Relaxed structures from a DFT study of the reaction Rh(CH2CHCH2)(CO)2* → Rh(CO)2* + CH2CHCH2* on Rh(111) precovered with 2.0 CH2CHCH2 per nm²

They can include metastable forms and reference structures, such as a clean host or a free molecule. Learned potentials proposed many of the starting structures, and made any amorphous part.

A slab (C6H10Rh64), relaxed in rev-vdW-DF2 with the first 32 atoms held:
80
Lattice="10.7803 0 0 -5.3901 9.336 0 0 0 25" pbc="T T F"
Rh 0 1.556 6
Rh 2.695 1.556 6
Rh 5.39 1.556 6
Rh 8.085 1.556 6
Rh -1.347 3.89 6
Rh 1.347 3.89 6
Rh 4.043 3.89 6
Rh 6.738 3.89 6
Rh -2.695 6.224 6
Rh 0 6.224 6
Rh 2.695 6.224 6
Rh 5.39 6.224 6
Rh -4.043 8.558 6
Rh -1.348 8.558 6
Rh 1.348 8.558 6
Rh 4.043 8.558 6
Rh 1.347 0.778 8.2
Rh 4.043 0.778 8.2
Rh 6.738 0.778 8.2
Rh 9.433 0.778 8.2
Rh 0 3.112 8.2
Rh 2.695 3.112 8.2
Rh 5.39 3.112 8.2
Rh 8.085 3.112 8.2
Rh -1.347 5.446 8.2
Rh 1.347 5.446 8.2
Rh 4.043 5.446 8.2
Rh 6.738 5.446 8.2
Rh -2.695 7.78 8.2
Rh 0 7.78 8.2
Rh 2.695 7.78 8.2
Rh 5.39 7.78 8.2
Rh 2.679 0.007 10.357
Rh 10.761 0.025 10.429
Rh 1.331 2.338 10.382
Rh 4.029 2.342 10.355
Rh 6.74 2.331 10.359
Rh 9.43 2.333 10.359
Rh -2.685 4.666 10.373
Rh 0.006 4.662 10.381
Rh 2.684 4.68 10.383
Rh 5.378 4.687 10.358
Rh -1.343 6.999 10.361
Rh 1.355 6.997 10.372
Rh 4.031 7.014 10.38
Rh 6.724 7.018 10.362
Rh 0.004 9.332 10.356
Rh 2.707 9.327 10.381
Rh 2.719 1.535 12.517
Rh 5.38 1.559 12.518
Rh 8.035 1.56 12.512
Rh 4.058 3.877 12.51
Rh 6.709 3.898 12.516
Rh -2.701 6.239 12.522
Rh -0.019 6.244 12.522
Rh 5.416 6.216 12.53
Rh -4.016 8.569 12.529
Rh -1.357 8.561 12.525
Rh 1.306 8.573 12.516
Rh -1.398 3.917 12.563
Rh 1.383 3.887 12.589
Rh 2.683 6.224 12.601
Rh -0.022 1.599 12.707
Rh 4.046 8.558 12.691
C -0.956 2.527 14.478
H -1.283 3.609 14.545
C 0.442 2.324 14.713
C 1.347 3.472 14.655
C 2.893 6.364 14.696
C 4.035 7.246 14.681
H 5.029 6.778 14.795
C 3.961 8.656 14.819
H 9.08 1.875 14.941
H 2.354 3.273 15.041
H 0.921 4.403 15.062
H 3.1 5.357 15.068
H 1.964 6.798 15.089
H 3.001 9.079 15.137
H 0.783 1.418 15.227
H 4.847 9.172 15.193
